According to revTPSS, sphalerite-type CdSe has an energy relative to wurtzite of 1.93 meV per atom. At the PBEsol level, CdS (No. 194) shows an energy relative to wurtzite of 132.8 meV per atom. According to WC, rock-salt ZnO (No. 225) has an energy relative to wurtzite of 9.72 meV per atom.